At the HSE06 level, a (110)-oriented film of LaSc2Al3 (thickness t ≈ 12 Å (ordered-cell indices), Zn substitution at the outermost Al sites) shows a work function of 3.41 eV.
At the r2SCAN level, a Ca2Zn3In(010) slab (space group Cm) (6.8 Å thick) shows a work function of 3.68 eV.
According to LDA, a (010)-oriented film of Y6N5F (slab thickness ca. 10 Å, Miller indices {110} referred to the underlying cubic lattice) has a work function of 3.17 eV.
According to LDA, a CoPTe(010) slab (space group P21/c) (8.7 Å thick) has a work function of 5.02 eV.
According to PBEsol, a (100)-oriented film of rubidium superoxide (about 10 Å thick, with barium in place of the outermost rubidium) has a work function of 3.63 eV.
At the PBEsol level, a (010)-oriented film of Fe2Zr3Si4 (≈8-Å-thick layer, indices in the ordered crystal's lattice basis) shows a work function of 4.42 eV.
According to HSEsol, an AuZn5(100) slab (space group P21/m) (7.7 Å thick) has a work function of 4.35 eV.
When Co (P63/mmc) is measured, the work function is 5.2 eV (single crystal, (0001) face, angle-resolved photoemission). According to PBEsol, a cobalt(0001) slab (space group R-3m) (6.7 Å thick) has a work function of 4.79 eV.
Experimentally, ZrSi2 (Cmcm) has a work function of 3.95 eV. According to HSE12s, a zirconium disilicide(100) slab (space group Cmcm) (9.2 Å thick) has a work function of 4.50 eV.
According to HISS+SOC, a TaNb2Mo3(010) slab (space group Cmmm) (6.9 Å thick) has a work function of 4.91 eV.
According to HSE06, the (001) surface of LaRhIn2 (space group Cmcm) (15.8 Å film) has a work function of 3.95 eV.
According to optB88-vdW, the (110) surface of Ru3Ir2NiAl2 (space group P4/mmm) (3.9 Å film) has a work function of 4.81 eV.
At the r2SCAN level, the (11-20) surface of Co3CuAl2 (space group P3m1) (5.2 Å film) (remark: doubtful) shows a work function of 4.23 eV.
At the PBEsol level, a GdPt2Si2(100) slab (space group P4/nmm) (6.3 Å thick) shows a work function of 4.36 eV.
According to r2SCAN, a RbCo2Se2(101) slab (space group I4/mmm) (11.0 Å thick) (remark: doubtful) has a work function of 3.74 eV.
At the r2SCAN level, an In3Se2(100) slab (space group Fdd2) (6.1 Å thick) shows a work function of 4.70 eV.